Simulation summary

formula & symmetry & case & experiment & method & remark & result \\
\hline
Se$_3$Si$_2$ & Cmcm, #63 & - & - & r2SCAN+rVV10 & - & ρ 3.61 g/cm3; energy relative to competing phases 38 meV atom⁻¹; E$_{coh}$ per atom 3.96 eV atom⁻¹ \\
HfO$_6$SiTi & P2$_1$2$_1$2, #18 & - & - & HSE06 & - & calculated direct gap E$_g$^dir 4.02 eV; calculated E$_{gap}$ with SO coupling 3.93 eV \\
Ca4SnBi4 & P3m1 & - & - & r2SCAN & - & ρ 6.00 g/cm3; energy relative to competing phases 32 meV atom⁻¹; E$_{coh}$ per atom 3.11 eV atom⁻¹; total DOS at the Fermi energy 0.11 per eV per atom \\
Cu$_3$NiO$_6$ & P2$_1$/c, #14 & - & - & r2SCAN+U & - & net magnetic moment μ 0.00 Bohr magnetons per atom \\
Al$_2$Cr$_3$Mn & P4mm, #99 & double counting: fixed, bands: r2scan, kelvin: 600 & - & r2SCAN+DMFT at 600 K with a fixed double counting & - & minimum of the magnetic-ion character at the VBM and at the CBM (DMFT, 0 if gapless or if the gap is set by a wide band) 0.00 % \\
Ba2GaO3 & P-1 & - & - & r2SCAN & - & highest magnetic moment on any atom 0.16 Bohr magnetons; J$_s$ 0.00 T; energy by which FM order is favored over the best competing order -2 meV per magnetic atom \\
w-BN & P63mc & - & BN (hexagonal, P63/mmc): band gap = 6.4 eV (approximate) & HSE06+D3 & - & calculated VBM–CBM gap 6.49 eV \\
FePd$_3$Sb$_2$ & P$\bar{6}$m2, #187 & - & - & r2SCAN & - & ΔE$_f$ -0.17 eV atom⁻¹ \\
In2SnO5 & P63/mmc & - & - & r2SCAN+rVV10 & - & atomic volume 12.8 Å3/atom \\
Fe$_2$LiTe$_4$Y & P2/m, #10 & - & - & r2SCAN & - & highest magnetic moment on any atom 3.44 Bohr magnetons; J$_s$ 0.00 T; energy by which FM order is favored over the best competing order -35.3 meV per magnetic atom \\
LiV4TlC42S8 & P1 & - & - & r2SCAN & the magnetic order is undecided & net magnetic moment μ 0.10 Bohr magnetons per atom \\
In$_2$O$_4$Zn$_3$ & R3m, #160 & - & - & r2SCAN & - & ρ 6.32 g/cm3; energy relative to competing phases 20 meV atom⁻¹; E$_{coh}$ per atom 3.70 eV atom⁻¹; total DOS at the Fermi energy 0.07 per eV per atom \\
SbB2O2F5 & P1 & - & - & r2SCAN+rVV10 & - & ρ 3.41 g/cm3; energy relative to competing phases 42 meV atom⁻¹; E$_{coh}$ per atom 5.19 eV atom⁻¹ \\
Cu$_2$La$_3$O$_7$ & Cmcm, #63 & - & - & r2SCAN+U & - & energy relative to competing phases 28 meV atom⁻¹ \\
NaMn2Ge2 & I4/mmm & - & - & r2SCAN & - & highest magnetic moment on any atom 3.75 Bohr magnetons; J$_s$ 0.00 T; abs(P(E$_F$)) 0.00 %; energy by which FM order is favored over the best competing order -165.3 meV per magnetic atom \\
(011) FeMnTe$_2$ surface & Pmma, #51 & - & - & r2SCAN+rVV10 & - & E$_{surf}$ 0.39 J/m² \\
AsTi & P6$_3$/mmc, #194 & nonmagnetic calculation & - & r2SCAN & - & modulus of rigidity 79.4 GPa; modulus of elasticity 197 GPa \\
AlMgN$_3$Si & Cc, #9 & - & - & HSE06 & - & calculated direct gap E$_g$^dir 5.82 eV; ρ 3.20 g/cm3; energy relative to competing phases 1 meV atom⁻¹ \\
PmSn$_3$U & P4/mmm, #123 & - & - & r2SCAN & 4f moments left out; the magnetic order is undecided & highest magnetic moment on any atom 2.95 Bohr magnetons; J$_s$ 0.00 T; abs(P(E$_F$)) 0.00 %; energy by which FM order is favored over the best competing order -1 meV per magnetic atom \\
(010) ε-FeHO$_2$ surface & Pmn2$_1$, #31 & - & FeHO2 (lepidocrocite (γ), Cmcm): mean surface energy = 0.62 J/m² (surface enthalpy, unhydrated surface) & r2SCAN+U & - & E$_{surf}$ 0.62 J/m² \\
Ni$_4$O$_8$Zn & R$\bar{3}$m, #166 & - & - & HSE06 & - & net magnetic moment μ 0.00 Bohr magnetons per atom \\
Hg$_2$Se & R$\bar{3}$m, #166 & - & - & r2SCAN+rVV10 & - & atomic volume 27.6 Å3/atom \\
V2CoGeSb & P-6m2 & - & - & r2SCAN & - & ρ 7.40 g/cm3; energy relative to competing phases 112 meV atom⁻¹; E$_{coh}$ per atom 4.31 eV atom⁻¹; total DOS at the Fermi energy 1.13 per eV per atom \\
Ga$_3$N$_5$W & Pc, #7 & - & - & r2SCAN+rVV10 & - & ΔE$_f$ -0.58 eV atom⁻¹ \\
Li2CdSnGe & Imma & (101) surface & - & r2SCAN & - & electron work function 3.94 eV \\
delafossite CuCoO2 & R-3m & - & - & the RPA on formation and cohesion (on r2SCAN's orbitals) & from ferromagnetic hcp Co & RPA formation energy -1.05 eV atom⁻¹ \\
CaSc2O4 & Pnma & - & - & HSE06 & - & calculated VBM–CBM gap 5.22 eV \\
Ni$_2$SiTa & P6$_3$/mmc, #194 & - & - & r2SCAN & the magnetic order is undecided & highest magnetic moment on any atom 0.45 Bohr magnetons; J$_s$ 0.29 T; abs(P(E$_F$)) 30 %; energy by which FM order is favored over the best competing order 3 meV per magnetic atom \\
AlGeMgN$_3$ & P2$_1$, #4 & - & - & r2SCAN & - & calculated VBM–CBM gap 3.77 eV \\
Cr$_6$La$_6$O$_{17}$ & C2, #5 & - & - & r2SCAN+U & - & ρ 6.68 g/cm3; energy relative to competing phases 40 meV atom⁻¹ \\
AsMnNi & P$\bar{6}$2m, #189 & - & - & r2SCAN & - & highest magnetic moment on any atom 3.79 Bohr magnetons; J$_s$ 0.00 T; abs(P(E$_F$)) 0.00 %; energy by which FM order is favored over the best competing order -24 meV per magnetic atom \\
spinel MnS$_4$Sc$_2$ & - & element: Li & - & r2SCAN & - & average binding energy E$_b$ of Li inserted into the lattice voids 0.67 eV; average open-circuit voltage (OCV) for Li insertion 0.67 V; volumetric strain ΔV/V$_0$ due to filling with Li -0.7 %; number of Li atoms inserted per formula unit 1.5; energy above competing phases after full Li insertion 134 meV atom⁻¹ \\